* BaLi3 [Fm-3m]: DFT (PBE) average DOS within approximately ±0.4 eV of the Fermi level 0.962 states/eV per atom
* CaMg2 [P6/mmm, no. 191]: r2SCAN+SOC average DOS within approximately ±0.4 eV of the Fermi level 0.670 states/eV per atom
* cubic cobalt diselenide [Pa-3, no. 205]: DFT (PBEsol) average DOS within approximately ±0.4 eV of the Fermi level 0.716 states/eV per atom, shear modulus (VRH average) 81.22 GPa, isotropic Young's modulus in the Voigt–Reuss–Hill (VRH) scheme 201.7 GPa, second-order elastic constant C11 269.1 GPa, second-order elastic constant C12 60.67 GPa, second-order elastic constant C44 68.71 GPa
* Ni3PtAl4 [Im-3m]: DFT-LDA average DOS within approximately ±0.4 eV of the Fermi level 0.406 states/eV per atom, E_mix (ref. NiAl and PtAl, both Pm-3m) 23.81 meV/atom
* Cu3Au-type Pt3Zn: r2SCAN meta-GGA average DOS within approximately ±0.4 eV of the Fermi level 0.741 states/eV per atom
* SrPb [P4/mmm, no. 123]: RPBE average DOS within approximately ±0.4 eV of the Fermi level 0.456 states/eV per atom
* InW [Pm-3m, no. 221]: DFT-LDA average DOS within approximately ±0.4 eV of the Fermi level 0.924 states/eV per atom
* collapsed tetragonal CaFe2As2 [I4/mmm]: revTPSS average DOS within approximately ±0.4 eV of the Fermi level 0.626 states/eV per atom
* B1 hafnium carbide: DFT (PBEsol) average DOS within approximately ±0.4 eV of the Fermi level 0.151 states/eV per atom, Drude plasma energy ħω_p averaged over directions 3.556 eV, direction-averaged resistivity scaling figure of merit (ρ_0λ) 26.94 10⁻¹⁶ Ω m²
* ordered Sr0.5Ca0.5Pd2P2 [Cmmm, no. 65]: DFT-LDA average DOS within approximately ±0.4 eV of the Fermi level 0.372 states/eV per atom, E_mix (ref. SrPd2P2 and CaPd2P2, both I4/mmm) 3.360 meV/atom
* titanium aluminide [P4/nmm, no. 129], m/n superlattice, m = 2, n = 2: DFT (PBEsol) average DOS within approximately ±0.4 eV of the Fermi level 0.899 states/eV per atom, Drude plasma energy ħω_p averaged over directions 4.474 eV, ħω_p,ab 4.515 eV, Drude plasma frequency for light polarized along c 4.390 eV, direction-averaged resistivity scaling figure of merit (ρ_0λ) 10.26 10⁻¹⁶ Ω m², ρ_0λ within the basal plane 9.684 10⁻¹⁶ Ω m²
* AgPt [P4/mmm, no. 123]: WC+SOC average DOS within approximately ±0.4 eV of the Fermi level 0.700 states/eV per atom